DFT results

1. Pt₄S₃Se₅ (No. 156), point defect Cl_S (site 1 of 3), 1 in 9: r2SCAN+D3(BJ) energy of substitution 0.6 eV
2. SnGeO₄ (No. 31), point defect Al_Sn, 1 in 4: DFT (PBE) lattice parameter a 3.032 angstrom, length of lattice vector b 9.258 angstrom, lattice constant c 4.598 angstrom, mean dopant–neighbour distance over the 6 closest atoms 1.943 angstrom, relative change in mean atomic volume -3.070 %